| crystal | space group | system | theory | remark | result |
|---|---|---|---|---|---|
| hydroxylated m-HfO2(-111) with terminal and bridging OH coverages of 2.3 and 2.3 nm⁻² | - | N atom (in C8H20N2OTa; bonded to C and Ta, and to Hf of the surface) of the adsorbed product of the step O-Ta(NtBu)(NEt2)2* + H2O → O-Ta(NtBu)(NEt2)(OH)* + HNEt2 (earlier: Ta(NtBu)(NEt2)3 binds at O-H and loses NEt2 as HNEt2), adsorption density 0.76 nm⁻² | r²SCAN on r²SCAN+rVV10 geometries | the product may have lower forms | ground-state QTAIM charge of N -1.38 e; final-state Bader charge of N, including the core-hole charge -1.22 e; Bader electron gain ΔN of the adsorbate in response to core ionization (overestimates the transferred charge) 0.31 |
| ScAl | Pm-3m | Ar trapped at a vacancy of Al, Ar next to 8 Sc and 1 Al | DFT (r2SCAN) | - | partial charge on argon from Bader analysis -0.37 e; QTAIM atomic basin volume of Ar 18.4 Å^3 |
| zincblende AlAs | - | pair made of a missing As atom and an interstitial H atom, charge +2, atom: Al with 1 H at 1.66 Å and 3 As at 2.46 to 2.47 Å, 1.7 Å from the defect | r²SCAN ΔSCF | such values missed their lab check, which had only other elements; one k-point can split like atoms by about 0.3 eV | ΔEB(Al 2p) relative to the perfect crystal 0.47 eV; initial-state Al 2p binding-energy shift with respect to the pristine crystal 0.35 eV; core-hole screening component of the aluminum 2p XPS chemical shift vs. the defect-free crystal 0.12 eV |
| m-ZrO2 (P21/c) with 3.12% S on the anion sublattice | - | relaxed lattice, Zr32O62S2 simulation cell | HSE06 on r²SCAN+rVV10 geometries | not checked against measurements | calculated bandgap (counting any defect levels) 3.7 eV |
| the aqueous oxidation of the Si-Si bond of SiH2(SiH3)-SiH3 (a cluster model of silicon) by H2O2 | - | 1 further explicit water, etchant at 1 mol/L, multistep oxidation | PBE0-D3(BJ)/SMD//B3LYP-D4 | this method missed its lab check | activation free energy at 25 °C (largest rise from the reactants or any earlier minimum) 139.0 kJ mol⁻¹; log10(k_Eyring/s⁻¹) per bond at 25 °C with 1 mol/L etchant -11.6 |
| As2Se3 | C2/m | interstitial Ta atom, atoms exchanged with reservoirs of the pure elements | r²SCAN+rVV10 with HSE06 band edges | a lower state may be missing; the guest may have taken a host atom's site; not checked against measurements | ΔHf (EF = E_VBM + Eg/2) -0.28 eV; stable charge state q at midgap EF 3 e |
| w-AlN | - | P-on-Al substitution, M_tot = 1 μ_B at q = -3, M_tot = 0 μ_B at q = -4 | HISS + one-dimensional multiphonon theory with HSE06 coupling | one charge is never the lowest (negative U); an unsure charge correction; the repulsion is overstated; such values missed their lab check badly, and real capture can be far faster | electron-capture cross section of the -3 charge state at 300 K, direct multiphonon process 1.6e-23 cm² |
| GaF3(01-12) with a single GaF3 unit added | - | reaction Ga* + F* + Zn(C2H5)2(g) → Ga(C2H5)* + ZnF(C2H5)(g) at the added Ga atom (originally bonded to 6 F), 2.01 nm^2 surface supercell | HSE06-D3(BJ)//r²SCAN+rVV10 | not checked against measurements | ligand uptake energy (negative = exothermic) -0.79 eV |
| HfO4Zr | Pc | pair made of a Sr-on-Hf substitution and an Y-on-Hf substitution, polar orthorhombic phase, Hf and Zr in alternate (001) planes, charge 0, spin 1/2, about C1 symmetry, nucleus: O with 2 Zr at 2.07 to 2.26 Å, 1 Hf at 2.15 Å and 1 O at 2.30 Å, 2.3 Å from the atom with the most spin | hybrid DFT (HSE06) | a lower, rearranged state exists | ¹⁷O principal hyperfine coupling constant (smallest in magnitude) -2.28 MHz; intermediate-magnitude principal value of the ¹⁷O hyperfine tensor -3.14 MHz; ¹⁷O principal hyperfine coupling constant (largest in magnitude) -129 MHz; core-polarisation term of the isotropic ¹⁷O HFCC 36.0 MHz |
| α-cristobalite SiO2(101) slab terminated with Cl at an areal density of 4.9 nm⁻² | - | etch step (*O)3SiCl + HCl(g) → (*O)2SiCl2 + *OH (HCl breaking the Si-O back bond), supercell cross-section 1.63 nm² | r²SCAN+rVV10 | so low a frequency is only rough | TS imaginary frequency (lower bound) 54 cm-1 |
| O vacancy with added 2 H near the interface of SiO2 on the polar faces of 4H-SiC | - | 0.7 Å into a-SiO2 from interface 2, SiO2/4H-SiC(000-1) (C face) | hybrid DFT (HSE06) | one site in one model; the passivant doesn't stay bonded at the defect; its depth differs with its charge | total spin magnetic moment (q = +1) 1 μB; maximum on-site spin moment from Hirshfeld partitioning, on Si, charge state +1 0.62 μB |
| manganese at a Σ3 (112)[1-10] symmetrical tilt grain boundary in face-centered cubic rhodium | - | solute in place of Rh, solute density per area 5.65 nm⁻² | DFT (LDA) | the solute's site lies off the boundary plane | μ(Mn solute) 2.61 μB |
| bare Ta(110) surface | - | surface Ta atom (bonded to 10 Ta, and to Si of the adsorbate; level with the adsorbate-free surface's top heavy atom) beside the adsorbed product of the step SiH4 → SiH3* + H*, adsorption density 0.81 nm⁻² | r²SCAN+rVV10 | the product may have lower forms | length of the shortest tantalum–tantalum bond 2.78 Å; longest Ta–Ta bond length 3.41 Å; surface–adsorbate Ta–Si bond length 2.63 Å |
| Si2W | I4/mmm | bound H–vacancy pair, with the vacancy on the Si site, | DFT (r2SCAN) | not checked against measurements | log10 of the vacancy concentration per host atom required to trap 50% of the H at 100 °C -24.6; log10 of the vacancy concentration per host atom required to trap 50% of the H at 400 °C -13.9; log10 of the vacancy concentration per host atom required to trap 50% of the H at 800 °C -9.0 |
| vapor-phase GeH2 insertion into a bond of Al(CH3)2Cl producing Al(GeH2CH3)(CH3)Cl | - | - | collision theory for hard spheres 5 Å across | not checked against measurements; no saddle was found, and the real rate may be far lower; may be far slower at low pressure | decadic logarithm of an upper limit on the reaction rate constant in cm³ per molecule per second at 100 °C in the high-pressure limit -9.5; decadic logarithm of an upper limit on the reaction rate constant in cm³ per molecule per second at 200 °C in the high-pressure limit -9.4; decadic logarithm of an upper limit on the reaction rate constant in cm³ per molecule per second at 300 °C in the high-pressure limit -9.4; decadic logarithm of an upper limit on the reaction rate constant in cm³ per molecule per second at 400 °C in the high-pressure limit -9.3 |
| a-In–Ga–Zn–O with cation ratio In:Ga:Zn = 2:3:1 | - | O atom (bonded to 2 In and 1 Ga; 3.10 Å from the defect) at an O vacancy holding two H (charge 0; as two H on metals; the missing O was bonded to 2 In and 1 Ga; nearest metals Ga at 1.8 Å, In at 2.1 Å, In at 2.5 Å, Ga at 3.0 Å and Zn at 3.0 Å) | DFT (r2SCAN) | not checked against measurements; a learned potential made the glass; with the core hole its sign may differ | O 1s BE shift (initial state only) vs. mean O BE of the defect-free film 0.11 eV; initial-state O 1s core-level binding energy shift relative to the same atom in the defect-free structure 0.36 eV |
| bare hexagonal La2O3(0001) surface | - | surface O atom (bonded to H and 3 La; 0.5 Å above the adsorbate-free surface's top heavy atom) beside reacted EtSH (split into C2H5S (on La) and H (on O)), adsorption density 0.83 nm⁻² | r²SCAN ΔSCF on r²SCAN+rVV10 geometries | its lab check passed, but had no case like this; the substrate's O line converged slowly; other products may be lower | ΔBE_initial(O 1s) vs. substrate peak 1.49 eV |
| gaseous SiMe2Br | - | name: bromodimethylsilicon | G0W0@ωB97X-D3(BJ)//ωB97X-D3(BJ) | not checked against measurements | binding energy of the occupied level numbered 13 from the HOMO, degenerate sets counted once 23.1 eV; binding energy of the occupied level numbered 14 from the HOMO, degenerate sets counted once 24.0 eV |
| protolytic cleavage of a ligand from Ga(CH3)3 by HN(CH3)2 yielding Ga(N(CH3)2)(CH3)2 and CH4 in the gas phase | - | - | CCSD(T)//ωB97X-D3(BJ) | the same calculation in ωB97M-V missed its lab check on activation energies; its basis overbinds saddles with such heavy atoms, so the barrier is probably too low | enthalpic barrier at 298 K from infinitely separated reactants along the singlet reaction path 49.2 kJ mol⁻¹ |
| gaseous Bi(OtBu)3 | - | name: tris(tert-butoxo)bismuth | binary-encounter-Bethe (BEB) theory on G0W0 levels//ωB97X-D3(BJ) | not checked against measurements | total EI cross section (10 eV) 0.217 Å²; total EI cross section (12 eV) 1.41 Å²; total EI cross section (15 eV) 5.86 Å²; total EI cross section (20 eV) 16.2 Å²; total EI cross section (30 eV) 31.0 Å²; total EI cross section (50 eV) 43.1 Å² |
| a-Ga-Zn-O (cation ratio Ga:Zn = 1:1) | - | Ga atom (bonded to 4 O; 3.97 Å from the defect) at interstitial H (charge +1; as a hydroxyl; nearest metals Ga at 2.4 Å, Zn at 2.7 Å, Ga at 2.8 Å, Zn at 2.8 Å and Ga at 3.4 Å) | LAK on r²SCAN geometries | such values missed their lab check; a learned potential made the glass | nuclear quadrupole coupling constant C_Q of ⁷¹Ga -8.9 MHz |
| GaInO4Zn | R3m | Rh-on-In substitution, ordered supercell, charge state 0, isotropic average | PBEsol (partly with r²SCAN force constants) + T-matrix and Boltzmann transport | the same calculation in r2SCAN missed its lab check; the real, disordered material conducts heat much less well | lattice thermal conductivity κL (300 K, 1e17 defects/cm³) 22.7 W/(m·K); phonon heat conductivity for 1 × 10¹⁸ defects per cubic centimetre at 300 K 22.7 W/(m·K); lattice thermal conductivity κl (300 K, 1e19 defects/cm³) 22.6 W/(m·K); lattice heat conductivity for 1 × 10²⁰ defects per cubic centimetre at 300 K 21.5 W/(m·K); 300 K lattice thermal conductivity at a defect density of 1E21 cm-3 16.8 W/(m·K) |
| cleavage of chlorine from surface-bound AlCl3, with AlCl2 and Cl both staying adsorbed, on NiAl(100) terminated by aluminum | - | - | rev-vdW-DF2 | this method missed its lab check | energy barrier for the surface reaction from the adsorbed initial state 0.26 eV; transition-state energy referenced to the vapour-phase reactant -2.47 eV |
| antipolar Pbca phase of HfO2 with Mg substituted on 6.25% of the cation sites and 3.12% of the O sites vacant for charge compensation | - | in-plane cell vectors of the polar phase's (111) plane scaled by 0% biaxial strain, own orientation of lowest energy, one special quasi-random Hf30Mg2O62 cell | r²SCAN+rVV10 | - | Q_Bader(Mg), mean 1.77 e; Q_Bader(Hf), mean 2.72 e; Q_Bader(O), mean -1.38 e |